crystal, space group, functional, volume per atom [Å³/atom]
FH2Sc, "P4/mmm, tetragonal", AM05, 15.2